| formula | case | method | remark | initial-state Bader charge of Mo (no core hole) [e] | Bader charge of Mo with the core hole (hole charge included) [e] |
|---|---|---|---|---|---|
| p(2×1)-O/Mo(110) (0.5 ML, threefold hollow) | surface Mo atom (bonded to 10 Mo, and to Cl of the adsorbate; 1.2 Å below the adsorbate-free surface's top heavy atom) beside reacted BCl3 (split into BCl2 (on Mo and O) and Cl (on Mo)), coverage 0.89 per nm² | r²SCAN on r²SCAN+rVV10 geometries | other products may be lower | 0.15 | -0.28 |